DFT-LDA gives 2H-copper(I) gallium oxide (space group No. 194) (-1% (11-20) biaxial strain) an elastic strain energy of 3.154 meV per atom and an avg. in-plane stress (+ = tension) of -4.525 GPa.

PET-OMat-S (machine-learned potential) gives rock-salt scandium mononitride (-3% biaxial (001) strain at constant perpendicular cell length) an elastic strain energy of 34.54 meV per atom and an avg. in-plane stress (+ = tension) of -17.40 GPa.

DFT-LDA predicts that Y2ScInN4 (space group C2/m) (+2.4% uniaxial strain along [001]) has an elastic strain energy of 6.195 meV per atom and a longitudinal stress in uniaxial tension (+) or compression (−) of 6.372 GPa.

GGA-PBE predicts that cubic ZrPtSi (space group No. 216) (-1.5% (001) biaxial strain) has an elastic strain energy of 5.843 meV per atom and an avg. in-plane stress (+ = tension) of -3.168 GPa.

SevenNet-l3i5 (machine-learned potential) predicts that rhombohedral Bi₂RuFeO₆ (space group No. 146) (-3% (0001) biaxial strain) has an elastic strain energy of 13.89 meV per atom and an avg. in-plane stress (+ = tension) of -5.735 GPa.

PET-OMat-S (machine-learned potential) gives trigonal ordered Hf₀.₅Zr₀.₅Mo₂N₃ (space group No. 156) (+1.6% (0001) biaxial strain) an elastic strain energy of 6.743 meV per atom and an avg. in-plane stress (+ = tension) of 6.030 GPa.

PET-OMat-S (machine-learned potential) predicts that rhombohedral ordered GaTe₀.₅S₀.₅ (space group No. 166) (+1% biaxial (10-10) strain at constant perpendicular cell length) has an elastic strain energy of 1.483 meV per atom and an avg. in-plane stress (+ = tension) of 1.045 GPa.

PET-OMat-S (machine-learned potential) predicts that BaSrMo2O6 (space group P4/mmm) (-3.6% biaxial strain in the (001) plane, other dimensions held) has an elastic strain energy of 41.74 meV per atom and an avg. in-plane stress (+ = tension) of -14.86 GPa.

SevenNet-l3i5 (machine-learned potential) predicts that a sheet of InSbTe3 (-2% biaxial strain in its plane) has an elastic strain energy of 4.556 meV per atom and a mean in-plane 2D stress (positive = tensile) of -1.163 N/m.

PET-OMAD-S (machine-learned potential) predicts that cubic ordered Sn₀.₁₂₅Si₀.₈₇₅ (space group No. 215) (-1% (001) biaxial strain) has an elastic strain energy of 1.557 meV per atom and an avg. in-plane stress (+ = tension) of -1.199 GPa.

GGA-PBE gives zinc-blende aluminium arsenide (space group No. 216) (-2% (001) biaxial strain) an elastic strain energy of 6.634 meV per atom and an avg. in-plane stress (+ = tension) of -2.287 GPa.

PET-MAD-S 1.6 (machine-learned potential) gives trigonal Ba₃SrNb₂O₉ (space group No. 164) (+3% (0001) biaxial strain) an elastic strain energy of 15.01 meV per atom and an avg. in-plane stress (+ = tension) of 5.109 GPa.

SevenNet-0+D3(BJ) (machine-learned potential) gives monoclinic scandium sesquisulfide (space group No. 12) (uniaxial strain ∥ [010]: -0.5%) an elastic strain energy of 0.154 meV per atom and a longitudinal stress in uniaxial tension (+) or compression (−) of -0.489 GPa.

PET-MAD-S 1.6 (machine-learned potential) gives monoclinic Ge₅Si₉ (space group No. 8) (under +2.4% shear between [001] and [010]) an elastic strain energy of 2.468 meV per atom and a τ of 1.480 GPa.

PET-MAD-S 1.6 (machine-learned potential) gives monoclinic ZrWO₅ (space group No. 6) (+1% (001) biaxial strain) an elastic strain energy of 2.250 meV per atom and an avg. in-plane stress (+ = tension) of 2.619 GPa.

GGA-PBE gives orthorhombic ordered Mg₀.₅Zn₀.₅O (space group No. 31) (uniaxial strain ∥ [001]: -1.5%) an elastic strain energy of 1.052 meV per atom and a longitudinal stress in uniaxial tension (+) or compression (−) of -1.710 GPa.